DFT results

Na2BaMo2O8 (space group C2/c) was studied in r²SCAN, where its B_0 equals 41 GPa.
triclinic AsCuLiP₃ (space group P1̄, #2) was studied in r2SCAN+rVV10, where its B_0 equals 65 GPa.
cubic Ir₂LuSc (space group Fm3̄m, #225) was studied in r²SCAN, where its B_0 equals 170 GPa.
orthorhombic AlRh₃Zn₂ (space group Cmmm, #65) was studied in r²SCAN, where its B_0 equals 203 GPa.
SmMoO3 (space group Cmcm) was studied in r2SCAN+U, where its B_0 equals 190 GPa.
Within r²SCAN, monoclinic FeMn₃Ni₆ (space group Cm, #8) is found to have a B_0 of 171 GPa.
monoclinic CdTe₃ (space group C2/c, #15) was studied in r2SCAN+rVV10, where its B_0 equals 26 GPa.
Within LDA, Ca4NiO3 (space group P4mm) is found to have a B_0 of 100 GPa.